DFT results

With r²SCAN, Reuss's bound at 300 K, we obtain for AgCu2PSe4 (space group I-42m) a bulk modulus (Reuss bound) at room temperature calculated with r²SCAN of 62.2 GPa.
With r²SCAN, Reuss's bound at 300 K, we obtain for NiGeF6 (space group R-3) a bulk modulus (Reuss bound) at room temperature calculated with r²SCAN of 31.3 GPa.
With r²SCAN, Reuss's bound at 300 K, we obtain for CaDyScSe4 (space group Pnma) a bulk modulus (Reuss bound) at room temperature calculated with r²SCAN of 57.1 GPa.